DFT (LDA) predicts that ZrTaC (P2/m, no. 10) (remark: doubtful: it includes the strain energy of another functional's geometry) has an E_mix (ref. Zr₂C and Ta₂C, both P3̄m1) of 46.41 meV atom⁻¹.